Calculated properties

the learned potential PET-OMATPES, at its own relaxed structure and not DFT's gives lithium chromium vanadium oxide (LiCrVO₆) (I2₁2₁2₁) a volume, as a learned potential alone relaxes it of 30.21 Å³ per atom, a formation energy, as a learned potential alone relaxes it of -2.035 eV per atom and an energy above rivals, as a learned potential alone relaxes it of 114 meV per atom.